Calculated properties

Formula & Symmetry & Case & Method & Remark & Result \\
\hline
hexagonal TiB2 & P6/mmm & C_i diffusion, highest TS for 2D diffusion in the (001) plane, C coordination: 2 B + 3 Ti & r²SCAN & - & lower vibrational energy ħω of C perpendicular to the migration path (host atoms fixed) 93 meV; ħω of C (stiffer of two modes perpendicular to the path, fixed host) 109 meV \\
an extra H atom in amorphous Ti42C17N41 & - & mean over cells, without zero-point energy & PBEsol on rescaled r²SCAN geometries & not checked against measurements; for H in metallic glasses such barriers are mostly above the measured ones; a learned potential made the glass & activation energy for permeation per atom relative to H2 gas 0.85 eV; activation energy for diffusion 1.53 eV \\
thermal ALD growth of Mo on the Mo(111) surface by alternating pulses of (η5-C5H5)Mo(CO)2(NO) and H2O & - & doses: 10 Pa for 2 s then 100 Pa for 10 s, with 5 s purges & a mean-field microkinetic model on r²SCAN+rVV10//rev-vdW-DF2 (worse than guessing on published processes) & this model missed its lab check; the precursor already loosens a ligand as it lands; the model has no sink for the precursor's carbon, so any that stays limits growth; saturation is unsure, as dense layers rebuild the surface; no growth of Mo, with solid C favoured; that may be false, as this functional puts deposition too far uphill & net Mo atom uptake per ALD cycle at 100 °C 0.00 atoms/nm²; net Mo atom uptake per ALD cycle at 200 °C 0.027 atoms/nm² \\
step cyclo[CH(SiI2)CHCHCHCH]* → cyclo[CH(SiI)CHCHCHCH]* + I* on silicon-terminated HfSi(210) (axes b < c < a) & - & - & rev-vdW-DF2 & not checked against measurements & reaction energy with each species adsorbed separately -0.19 eV \\
Cl-doped ZnSe (F-43m, 6.25% of Se sites substituted, 1.4×10²¹ cm⁻³) & - & periodically repeated neutral dopants, lattice constants fixed at the undoped r2SCAN values, no SOC & HSE06 on r²SCAN geometries & not checked against measurements; the sampled k-points may miss some valleys & electron Fermi energy referenced to the conduction band edge 1.440 eV \\
aqueous [Cu(C9H6NO)(H2O)3]⁺ & - & square pyramidal, doublet, ligand bound by 1 phenolic O and 1 ring N; ligand, in any protonation state: 8-hydroxyquinolinate & B3LYP-D4/C-PCM with 12 explicit outer waters & - & ⟨r(Cu–O_phenolic)⟩ 1.995 Å; mean copper–ring nitrogen bond length 1.995 Å; average Cu–OH₂ bond length 2.164 Å; number of solute–H···OH₂ hydrogen bonds to the outer waters 6; number of HOH···solute hydrogen bonds from the outer waters 4 \\
oxidative addition Ir(CH2CHCH2)(CO)2(g) + SiH4(g) → IrH(CH2CHCH2)(SiH3)(CO)2(g) & - & - & transition-state theory with Eckart tunneling on PW6B95-D3(BJ)//ωB97X-D3(BJ) & the same calculation in ωB97M-V missed its lab check on rates; overstated, as the saddle lies below the reactants; may be far slower at low pressure & log10 of the high-pressure-limit rate constant (cm³ molecule⁻¹ s⁻¹) at 100 °C -13.3; log10 of the high-pressure-limit rate constant (cm³ molecule⁻¹ s⁻¹) at 200 °C -13.2; log10 of the high-pressure-limit rate constant (cm³ molecule⁻¹ s⁻¹) at 300 °C -13.1; log10 of the high-pressure-limit rate constant (cm³ molecule⁻¹ s⁻¹) at 400 °C -12.9 \\
zinc-blende GaAs & F-43m & substitutional manganese on the gallium site (Mn_Ga), charge 0, spin 2, about C3v symmetry, nucleus: Ga with 4 As at 2.44 to 2.46 Å, 4.01 Å from the atom with the most spin, mean of 3 alike & PBEsol on HSE06 geometries & - & net unpaired spin inside the atomic Voronoi polyhedron 0.011 electrons \\
In-Ga-Zn oxide (amorphous, 2:3:1 metal atomic ratio) & - & O atom (neighbours Zn at 1.95 Å (which has 5 O), In at 2.10 Å (6 O), In at 2.22 Å (5 O), In at 2.35 Å (6 O); 2.48 Å from the defect) at interstitial H (charge -1; as H on metal; nearest metals In at 1.9 Å, In at 2.0 Å, Ga at 3.0 Å, Ga at 3.2 Å and In at 3.4 Å) & LAK on r²SCAN geometries & such values missed their lab check; a learned potential made the glass; the structure isn't a minimum in HSE06; usually not the lowest form at this charge & ¹⁷O quadrupolar coupling constant C_Q -1.35 MHz; EFG tensor asymmetry 0.30 \\
single C adatom on the Ag(100) surface & - & - & r²SCAN+rVV10 & not checked against measurements & E_ads (vs. isolated atom, negative = bound) -4.116 eV \\
reaction chd* → cyclo[CH2CHCHCHCHCH]* + H* on Ru(0001) precovered with 1.9 (Cp) per nm² & - & 1.59 nm² cell, chd: 1,3-cyclohexadiene & r²SCAN+rVV10//rev-vdW-DF2 & the same calculation in rev-vdW-DF2 missed its lab check on clean surfaces' barriers; the clean surface's cell may differ in width & change in transition-state energy from the clean surface, with both energies relative to the gas 0.56 eV \\
gas-phase dissociation TeH(NEt2)⁺ → TeH⁺ + NEt2 & - & - & ωB97M-V//ωB97X-D3(BJ) & not checked against measurements; the ion is at best metastable & dissociation energy (T = 0 K) 3.34 eV \\
In-Ga-Zn oxide (amorphous, 3:2:1 metal atomic ratio) & - & In atom (bonded to 6 O; 3.11 Å from the defect) at an O vacancy holding one H (charge -1; as H on metal; the missing O was bonded to 1 In, 1 Ga and 1 Zn; nearest metals In at 1.7 Å, Ga at 1.8 Å, Ga at 2.7 Å, Ga at 3.1 Å and In at 3.7 Å) & r²SCAN & such values missed their lab check, which had only other elements; a learned potential made the glass; metals trap two of the electrons, and in HSE06 such forms are almost never as stable as charge +1; includes a lasting rearrangement of the glass; the sign means little, as η is near 1 & ¹¹⁵In nuclear quadrupole coupling constant (C_Q) -161 MHz; EFG tensor asymmetry 0.93 \\
α-Al2O3 & R-3c & Zr on Al's site, net spin 0 μB at charge +1 and 1 μB at charge 0 & HISS & such values missed their lab check & emission linewidth at 0 K for hole capture by the 0 charge state 0.75 eV \\
dimerized Si0.5Ge0.5(100) with OH at the Si end and H at the Ge end of each dimer, on alternating sides of the row & - & etch step (*GeH)(*Si)2Si(OH) + HF(g) → (*GeH)(*Si)2SiF + H2O(g) (HF replacing OH), reactant geometry at Si: r(Si–O) = 1.66, r(Si–Si) = 2.35 and 2.36, r(Si–Ge) = 2.47 Å, scissile bond 1.66 Å, A_cell = 1.22 nm² & HSE06-D3(BJ)//r²SCAN+rVV10 & r2SCAN+rVV10 missed its lab check on barriers; one random arrangement of the alloy & activation energy from the adsorbed state 1.21 eV; energy of the transition state with respect to the infinitely separated reactants 0.57 eV; reverse barrier from the adsorbed products 1.33 eV \\
Gd-substituted polar orthorhombic Hf0.5Zr0.5O2 with Gd on 12.5% of cation sites and 3.12% of the O sites vacant to compensate it & - & film constrained in plane to the (111) net of the polar phase, biaxially strained by +2%, own lowest-energy orientation, alloy modeled by one Hf14Zr14Gd4O62 SQS & r²SCAN+rVV10 & not checked against measurements; the best-oriented polar phase is strongly distorted & shortest cell edge in the pseudocubic setting 5.134 Å; length of the middle pseudocubic axis 5.162 Å; longest pseudocubic axis 5.291 Å \\
amorphous indium-gallium oxide (2:1 In:Ga) & - & O atom (of those within 4 Å) whose 1s level changes most at an O vacancy (charge 0) & r²SCAN with half a core hole & such values missed their lab check; a learned potential made the glass; some sites may ionize in a larger cell; some sites aren't minima in HSE06; some sites include a lasting rearrangement of the glass & mean shift of the O K-edge absorption onset for the 8 sites coordinated by 3 In and 1 Ga, relative to the same atom in the defect-free structure -0.46 eV; site-matched ΔE_0 of the O K edge onset relative to the pristine host, averaged over 3 sites bonded to 4 In -0.35 eV; mean shift of the O K-edge absorption onset for the 5 sites coordinated by 1 In and 2 Ga, relative to the same atom in the defect-free structure 0.07 eV; defect-induced shift of the O K-edge XANES centroid for the same atom (mean of 29 sites) -0.17 eV; O K-edge XANES centroid shift vs. the same atom without the defect (min of 29 sites) -0.49 eV; shift of the intensity-weighted mean energy of the oxygen K-edge absorption from the same atom's defect-free value, maximum over 29 sites 0.24 eV \\
ordered Hf0.5Zr0.5O2 & Pc & complex formed by substitutional scandium on the hafnium site and substitutional scandium on the hafnium site (Sc_Hf–Sc_Hf), polar orthorhombic phase, Hf and Zr in alternate (001) planes, charge -1, spin 1/2, about C1 symmetry, nucleus: Hf with 7 O at 2.03 to 2.28 Å, 4.67 Å from the atom with the most spin & r²SCAN on HSE06 geometries & this charge is never the stable one & net unpaired spin inside the atomic Voronoi polyhedron 0.001 electrons \\
trigonal Ta2C & P-3m1 & Sn_i diffusion & r²SCAN & - & Bader charge on Sn at the saddle point -0.93 e; transition-state tin magnetic moment 0 Bohr magnetons; V_rel (saddle point) 28.7 Å3; minimum Sn-Ta distance at the transition state 2.42 Å; minimum Sn-C distance at the transition state 3.13 Å \\
the reaction RuH(PF3)2* → Ru(PF3)2* + H* on Al/Ru-terminated RuAl(110) & - & - & harmonic transition-state theory on rev-vdW-DF2 & this method missed its lab check on barriers; a pose with a barely broken bond is lower; the saddle has no imaginary mode on a rigid slab & log₁₀(k_−1/s⁻¹), reverse step, per site with θ = 1 for each reacting adsorbate, T = 300 °C 9.9 \\
w-AlN & - & complex formed by an interstitial hydrogen atom and substitutional hafnium on the aluminum site (H_i–Hf_Al), net charge 0 e & r²SCAN & such values missed their lab check & initial-state contribution to the N 1s XPS binding-energy shift from the pristine crystal, averaged over 2 atoms 4.1 Å from the defect centre -0.15 eV \\
Si vacancy with added 3 H near the interface of SiO2 on 4H-SiC(11-20) & - & 2.3 Å on the 4H-SiC side of interface 1 & TASK & one site in one model; shallow levels aren't counted & favoured charge state with the Fermi energy at the 4H-SiC VBM 0.00 e; stable charge state at the CBM of 4H-SiC -1 e \\
diamond-cubic Ge & Fd-3m & complex formed by an interstitial lithium atom and a substitutional tin dopant (Li_i–Sn_Ge), at the measured lattice, charge +1, atom: Sn with 4 Ge at 2.57 to 2.63 Å and 1 Li at 2.89 Å, part of the defect & r²SCAN ΔSCF & such values missed their lab check, which had only other elements; one k-point can split like atoms by about 0.3 eV & Sn 3d core-level binding energy shift relative to substitutional Sn on the Ge site in charge state 0 0.29 eV; initial-state contribution to the Sn 3d core-level shift relative to substitutional Sn on the Ge site in charge state 0 0.31 eV; Sn 3d XPS shift due to final-state effects (referenced to tin substituting for germanium in the 0 charge state) -0.02 eV \\
monoclinic ZrO2 & P21/c & complex formed by substitutional scandium on the zirconium site and substitutional germanium on the zirconium site (Sc_Zr–Ge_Zr), charge 0, spin 1/2, about C1 symmetry, nucleus: Zr with 7 O at 2.08 to 2.22 Å, 3.17 Å from the atom with the most spin & r²SCAN on HSE06 geometries & a lower, rearranged state exists & ⁹¹Zr quadrupole coupling constant C_Q -24.9 MHz; net unpaired spin inside the atomic Voronoi polyhedron -0.005 electrons \\
amorphous indium-gallium oxide (1:5 In:Ga) & - & O atom (bonded to 2 In and 1 Ga; 3.91 Å from the defect) at an O vacancy (charge 0; the missing O was bonded to 3 Ga; nearest metals Ga at 1.5 Å, Ga at 2.0 Å, Ga at 2.1 Å, In at 3.5 Å and Ga at 3.7 Å) & HSE06 on r²SCAN geometries & such values missed their lab check; a learned potential made the glass & ¹⁷O quadrupolar coupling constant C_Q 4.29 MHz \\
reconstructed bare monoclinic HfO2(001) with 11.4 nm⁻² of O sites then each taken by 2 F & - & recoil ejection of HfF from the surface, outward-normal kick to the whole HfF group incl. shared ligands, 3 Hf-O, 3 Hf-F and 1 F-Hf bonds to the surface, Hf 1.41 Å below the highest atom, 1.06 nm² cell, 0 K, one trajectory, 22.13 eV recoil, departing fragment = kicked atoms plus ligands that stayed on them, minus any that broke away & r²SCAN molecular dynamics & may be off, as the trajectory didn't conserve energy well & vertical rise of the escaping fragment at 117.57 fs 3.53 Å; vertical rise of the escaping fragment at 142.71 fs 4.03 Å; vertical rise of the escaping fragment at 169.12 fs 4.52 Å; vertical rise of the escaping fragment at 202.34 fs 5.01 Å; vertical rise of the escaping fragment at 242 fs 5.52 Å; vertical rise of the escaping fragment at 278.97 fs 6.01 Å \\
monoclinic Al8Mo3 & C2/m & complex formed by an aluminum monovacancy and an interstitial oxygen atom (V_Al–O_i), vacant Al 4i site, closest neighbor Al (2.68 Å), cell angle β = 101° & GGA-PBEsol & not checked against measurements & relative formation energy of O (most stable site = 0) under extreme Al-rich conditions, at which a native defect forms at no energy cost 2.89 eV; relative formation energy of O (most stable site = 0) under extreme Mo-rich conditions, at which a native defect forms at no energy cost 0.64 eV; formation energy relative to the most stable O site, at the midpoint of the chemical potential range 1.22 eV \\
the aqueous cleavage of the Si-Ge bond of SiH2(GeH3)-GeH3 (a cluster model of SiGe) by water & - & 6 further explicit waters, in pure water, associative path & r²SCAN-D4/SMD//B3LYP-D4 & this method missed its lab check; in ωB97M-V/SMD it lies below a neighboring minimum, so is no barrier from that side & Gibbs free energy of the first transition state (Si-O bond formation and 2 H transfers) relative to the separated reactants at 25 °C 80.8 kJ mol⁻¹; Gibbs free energy change at 25 °C from the separated reactants to the third transition state (2 H transfers) 70.1 kJ mol⁻¹ \\
cubic AlAs & F-43m & pure shear stress on the (001) plane in the [100] direction & HSE06 on r²SCAN geometries & the same calculation in r2SCAN missed its lab check & τ_ideal (est. at r2SCAN γ_peak) 14.8 GPa \\
tetragonal La5Cu4As4O4Cl2 & I4/mmm & cell and coordinates from the r²SCAN meta-GGA & GGA-PBEsol & - & ⟨v_F⟩ 4.96 ×10⁵ m/s \\
cubic RuSi & Pm-3m & stretched along [100] with all other stress components relaxed to a constant 2 GPa hydrostatic tension, stress and strain in excess of their hydrostatic values & GGA-PBEsol & - & true stress in tension at 1% strain 4.44 GPa; true stress in tension at 2.5% strain 10.6 GPa; true stress in tension at 5% strain 19.6 GPa; true stress in tension at 7.5% strain 25.6 GPa \\
CsCl-type RuAl(110)–rock-salt TaN(111)–CsCl-type RuAl(110) trilayer with 7 atomic planes of N-terminated TaN & - & stack listed bottom to top, 8:12:8 surface unit cells, maximum strain 3%, twist between close-packed rows of successive crystals 7° then 7° & RPBE & the same calculation in r2SCAN missed its lab check; an idealized interface; a layer is distorted or partly rebuilt; counted to the lower form of the bare face & work of adhesion between the lower RuAl and the TaN 1.20 J/m^2; work of adhesion between the TaN and the upper RuAl 1.23 J/m^2 \\